Simulation summary

ωB97X-D3(BJ) predicts that the MoI4···CH3OH precursor complex on the gas-phase protolysis pathway to Mo(CH3O)I3 + HI (S = 1) has a scissile Mo–I bond distance of 2.58 angstrom, a Mo–I Mayer BO (bond cleaved in the reaction) of 1.15, a scissile H–O bond distance of 0.97 angstrom, a H–O Mayer BO (bond cleaved in the reaction) of 0.93, a Mo–O distance (bond formed in the reaction) of 2.28 angstrom and a Mayer bond order for the molybdenum–oxygen bond established in the course of the reaction of 0.27.